First-principles data

Calculations on the (011) surface of CsSmSiS4 [P212121] (ending in half a plane of S over half a plane of Sm, S, Si, half a plane of S and S, from the bulk band edges) with HSE06 (remark: 4f levels left out) yield an ionization energy of 6.42 eV.